nickel(III) oxide (Ia-3, No. 206) by DFT-LDA → net magnetic moment 0.0 μB/atom
Ag2CaGe2 (I4/mmm, No. 139), biaxially strained by +4.5% in the (001) plane, cell otherwise fixed by GGA-PBEsol → density of states within about 0.2 eV of the Fermi level 0.320 states/eV per atom, energy relative to the unstrained cell 33.62 meV/atom, mean in-plane stress, positive in tension 5.591 GPa